an O vacancy near the interface of GeO2 on Ge(111) (2.3 Å into the amorphous GeO2 from interface 1, at a site bonded to 2 Ge) was studied in HISS (remark: one site in one model; one charge is only metastable; the carrier is trapped on other atoms nearby; the same calculation in HSE06 missed its lab check), where its transition level above valence band of Ge (0/-2) equals 1.54 eV. a Ge vacancy near the interface of pseudomorphic Ge on Si(001) (0.7 Å into the Ge from interface 1, at a site bonded to 2 Ge + 2 Si) was studied in HISS (remark: one site in one model; the same calculation in HSE06 missed its lab check), where its transition level above valence band of Ge (0/-1) equals 0.16 eV and its transition level above valence band of Ge (-1/-2) equals 0.44 eV. Within r2SCAN, H_i close to the Ge(001)–Al2O3 boundary (0.3 Å into the Ge from interface 2, the lower (001) face of Ge against Al2O3, bonded to 1 O at charge +1, bonded to 1 O at charge -1) (remark: one site in one model; one charge is only metastable; its rebonding leaves an atom further out short of a bond; the H stays a proton, with its electrons on the stack's own atoms; its depth differs with its charge; the same calculation in HSE06 missed its lab check) is found to have a transition level above valence band of Ge (0/-1) of -1.55 eV. Within HISS, oxygen vacancy near the HfO2/Ge(001) interface (0.2 Å into the amorphous HfO2 from interface 2, the lower (001) face of Ge against HfO2, at a site bonded to 2 Ge + 1 Hf) (remark: one site in one model; one charge is only metastable; the same calculation in HSE06 missed its lab check) is found to have a transition level above valence band of Ge (-1/-2) of 1.07 eV. Within HISS, a germanium vacancy close to the Ge(001)/SiO2 interface (0.8 Å into the Ge from interface 1, at a site bonded to 2 Ge + 2 O) (remark: one site in one model; a metastable level in HSE06; a nearby site is lower; a lower state of another sort isn't counted; includes a wider rearrangement of the stack; the carrier is trapped on other atoms nearby; not converged with the cell's size; the same calculation in HSE06 missed its lab check) is found to have a transition level above valence band of Ge (-1/-2) of 0.88 eV.